Calculated properties

At the DFT (PBE) level, AgBiO2 (space group P63/mmc) shows a relative permittivity ε_r (electronic contribution, averaged over directions) of 6.478 and an isotropically averaged refractive index n(λ → ∞) of 2.545.
According to MACE-MPA-0 (machine-learned potential), tetragonal O6PbSc2Sn (space group P4/mmm, no. 123) (remark: without LO-TO splitting) has a maximum zone-center phonon frequency (no LO-TO splitting) of 660 cm^-1.
According to PBE+U, Ag2ZnNiF7 (space group Imma) has a lattice parameter a of 7.298 angstrom, a unit-cell parameter b of 10.80 angstrom and a lattice constant c of 7.458 angstrom.
At the CHGNet 0.3.0 (machine-learned potential) level, PtNiGeSi (space group Pmn21) (+1.6% uniaxial strain along [001]) shows a V/N of 15 Å³ per atom.
When unstrained WC (P-6m2) is measured, the band gap is 0 eV (a metal, no gap). At the AM05 level, WC (space group P63mc) (-1% biaxial strain in the (0001) plane) shows a theoretical electronic band gap of 0.0 eV.
At the PET-MAD-S 1.6 (machine-learned potential) level, trigonal Al5GaP6 (space group P31m, no. 157) (+1.6% biaxial strain in the (0001) plane, other dimensions held) (remark: without LO-TO splitting) shows a maximum zone-center phonon frequency (no LO-TO splitting) of 417 cm^-1.
According to DFT (PBEsol), a 2D sheet of MoS6Ta2 has an ionization potential of 5.9 eV.
At the PET-MAD-S 1.6 (machine-learned potential) level, trigonal AlCCrTi (space group P-3m1, no. 164) (+2% biaxial strain in the (0001) plane) shows an E_strained − E_unstrained of 6.690 meV/atom and an avg. in-plane stress (+ = tension) of 4.252 GPa.
According to DFT (PBEsol), Sn2Si2CGe3 (space group Amm2) (+0.5% uniaxial strain along [010]) has a V/N of 21 Å³ per atom.
Measurements on OZn (phase not stated) find a density of 5.68 g/cm³ (single crystal, hexagonal, class 6mm). According to DFT (PBEsol), body-centered tetragonal OZn has a theoretical density of 5.444 g/cm³, a mean distance to the closest neighbouring atom of 1.942 angstrom, a lattice parameter a of 5.529 angstrom, a lattice constant c of 3.248 angstrom and a shortest Zn nearest-neighbor distance of 1.942 angstrom.
According to LAK, TiHfSiN (space group R3m) (remark: doubtful: it includes the strain energy of another functional's geometry) has a formation enthalpy of -1.0 eV/atom.
At the PET-MAD-S 1.6 (machine-learned potential) level, trigonal P2ScTa (space group P-3m1, no. 164) shows a formation enthalpy of -1.2 eV/atom.
According to DFT (PBEsol), Cd2STe (space group P3m1) (+1% uniaxial strain along [11-20]) has a lattice parameter a of 4.353 angstrom, a lattice constant c of 14.24 angstrom, a theoretical density of 5.423 g/cm³, a mean distance to the closest neighbouring atom of 2.624 angstrom, a shortest bond length from Cd to its first coordination sphere of 2.518 angstrom and a first-shell Cd bond distance (max.) of 2.826 angstrom.
At the DFT (PBE) level, orthorhombic BeCd3SeTe4Zn (space group C222, no. 21) shows a theoretical electronic band gap of 0.9 eV.
According to optB88-vdW, trigonal CdClPSn (space group P3m1, no. 156) has a DOS within ~0.2 eV of E_F of 0.185 states/eV per atom.
According to DFT (PBEsol), trigonal Ge2PbSi (space group P3m1, no. 156) (+1.2% shear strain between [11-20] and [1-100]) has a density of states at the Fermi level of 0.146 states/eV per atom, an E_strained − E_unstrained of 0.328 meV/atom and a shear stress component of 0.348 GPa.
According to LAK, monoclinic CdO8W2Zn (space group P2, no. 3) (+0.8% biaxial strain in the (100) plane) has a theoretical minimum direct band gap of 3.616 eV.
According to rev-vdW-DF2, monoclinic Ge3S4Sn (space group Pm, no. 6) has an average electron effective mass of 0.26 mₑ.
According to DFT (PBEsol), orthorhombic Pb3STe2 (space group Cmcm, no. 63) has a theoretical electronic band gap of 0.2 eV.
At the DFT (PBE) level, monoclinic AlGaSb2 (space group Cm, no. 8) (+1% biaxial strain in the (001) plane) shows a lattice parameter a of 6.352 angstrom, a unit-cell parameter b of 5.640 angstrom, a lattice constant c of 6.238 angstrom, a theoretical density of 5.846 g/cm³, a mean distance to the closest neighbouring atom of 2.841 angstrom and a shortest bond length from Al to its first coordination sphere of 2.823 angstrom.
According to DFT (PBE), NaW7 (space group P-4m2) (+3% biaxial strain in the (110) plane) has a lattice parameter a of 5.073 angstrom, a lattice constant c of 5.295 angstrom, a theoretical density of 15.99 g/cm³, a mean distance to the closest neighbouring atom of 2.613 angstrom, a shortest bond length from Na to its first coordination sphere of 2.648 angstrom and a first-shell Na bond distance (max.) of 3.190 angstrom.
According to MACE-MPA-0 (machine-learned potential), hexagonal Mn4S2SeTe (space group P-6m2, no. 187) (remark: not the ground state; without LO-TO splitting) has a maximum zone-center phonon frequency (no LO-TO splitting) of 188 cm^-1.
According to DFT (PBE), hexagonal Pt6Si2Ti (space group P-6, no. 174) (-3% biaxial strain in the (0001) plane, other dimensions held) has a DOS within ~0.2 eV of E_F of 0.213 states/eV per atom, an E_strained − E_unstrained of 43.93 meV/atom and an avg. in-plane stress (+ = tension) of -16.68 GPa.
According to r2SCAN meta-GGA, TiWO5 (space group Pmm2) (-0.8% uniaxial strain along [010]) has a lattice parameter a of 3.822 angstrom, a unit-cell parameter b of 12.56 angstrom, a lattice constant c of 3.819 angstrom, a theoretical density of 5.644 g/cm³, a mean distance to the closest neighbouring atom of 1.813 angstrom and a shortest bond length from Ti to its first coordination sphere of 1.737 angstrom.